| formula | symmetry | system | method | result |
|---|---|---|---|---|
| NiAu2 | - | (001)-oriented slab, about 13 Å thick, with Ag for the outermost Au | DFT (PBEsol) | density of states N(E) averaged over approximately EF ± 0.2 eV 0.833 states/eV per atom; spin polarization ratio near the Fermi energy -31.54 %; highest spin moment of any atom 0.248 Bohr magnetons |
| Ni3Ge | I4/mmm, #139 | - | DFT (PBEsol) | density of states N(E) averaged over approximately EF ± 0.2 eV 0.676 states/eV per atom; Fermi velocity averaged over the Fermi surface 3.591 10⁵ m/s |